At the r²SCAN+rVV10 level, tetrakis(tert-butoxo)hafnium adsorbed on TiN(111) surface with 1 ML of NH at the lattice positions of the next N layer (1.47 nm² cell) shows a change in the cell's dipole moment on adsorption (positive if its positive end points outward) of 0.23 e Å, a change in work function on adsorption of -0.28 eV, a zero-point correction to the adsorption energy of 0.04 eV and a harmonic entropy of adsorption (250 °C, 1 bar) of -232 J/(mol K).
According to r²SCAN+rVV10, tetrakis(dimethylamido)hafnium adsorbed on a full inhibitor layer of pinacolborane (bound by HBpin → BC6H12O2* + ½ H2; 2.7 per nm²), less one molecule per cell, on bare W(110) (1.48 nm² cell) (remark: not checked against measurements) has a molecular adsorption energy (negative if bound) of -1.17 eV.
At the rev-vdW-DF2//r²SCAN+rVV10 level, bis(cyclopentadienyl)dimethylhafnium adsorbed on a full inhibitor layer of butanethiol (bound by BuSH → C4H9S* + ½ H2; 5.7 per nm²), less one molecule per cell, on clean (0001) facet of Ru (1.57 nm² cell) (remark: not checked against measurements) shows a molecular adsorption energy (negative if bound) of -0.61 eV.
According to r²SCAN+rVV10, triisobutylaluminium adsorbed on a full inhibitor layer of aniline (bound by aniline → C6H6N* + ½ H2; 5.4 per nm²) on bare Cu(111) (1.48 nm² cell) has a shortest distance from the molecule's Al to an inhibitor's H of 2.86 Å, a height of the precursor's Al above the undisturbed layer's top heavy atom of 3.1 Å and a net Bader charge of the adsorbed molecule of 0.00 e.